Formula & Case & Functional & Remark & Result \\
\hline
amorphous HfO$_2$ surface with 6.7 F atoms per nm² & reaction [C6H7N]* + HfCl4 → [C6H7N]·HfCl4 at a full inhibitor layer of aniline (bound by aniline → aniline*; 3.3 per nm²), less one molecule per cell,, surface cell area 1.19 nm², p = 10 Pa & transition-state theory on r²SCAN+rVV10 & not checked against measurements; one patch of a glass that a learned potential made; the slab has a lower form; with estimated vibrations & log10 of the net rate per site in s⁻¹, ignoring competing reactions (150 °C) -3.8; log10 of the net rate per site in s⁻¹, ignoring competing reactions (250 °C) -0.7; log10 of the net rate per site in s⁻¹, ignoring competing reactions (350 °C) -0.2 \\
methylated amorphous SiO2 (a model of SiOCH), with 2.8 Si-CH3 and 1.4 OH per nm², carrying the product of O-H* + Ru(dmpd)2 → O-Ru(dmpd)* + Hdmpd & reaction Ru(dmpd)* + H2 → RuH(dmpd)* + H* (with that H on an atom that held the fragment), surface cell area 1.45 nm², p = 10 Pa & transition-state theory on optB88-vdW//r²SCAN+rVV10 & not checked against measurements; one patch of a glass that a learned potential made; the precursor's own reaction is doubtful; the product can fall back, so it assumes a further step that takes 1 s; the slab may have a lower form & log10 of the net rate per site in s⁻¹, ignoring competing reactions (150 °C) -18.3; log10 of the net rate per site in s⁻¹, ignoring competing reactions (250 °C) -16.8; log10 of the net rate per site in s⁻¹, ignoring competing reactions (350 °C) -15.8; log10 of the net rate per site in s⁻¹, ignoring competing reactions (450 °C) -15.0 \\
TiN(100) (clean surface) & reaction AlH3(NMe3) → AlH3* + NMe3* (AlH3(NMe3) = trihydrido(trimethylamine)aluminium) at a full inhibitor layer of aniline (bound by aniline → C6H6N* + ½ H2; 4.5 per nm²), surface cell area 1.78 nm², p = 10 Pa & transition-state theory on rev-vdW-DF2//r²SCAN+rVV10 & not checked against measurements; a by-product's leaving isn't counted; a higher saddle may lie on the way; from a constrained structure, not a true saddle; its electronic state is in doubt; other bonds change too; the inhibitors move aside, over an unknown barrier; the product can fall back, so it assumes a further step that takes 1 s; with estimated vibrations & log10 of the net rate per site in s⁻¹, ignoring competing reactions (150 °C) -28.2; log10 of the net rate per site in s⁻¹, ignoring competing reactions (250 °C) -22.8; log10 of the net rate per site in s⁻¹, ignoring competing reactions (350 °C) -20.9 \\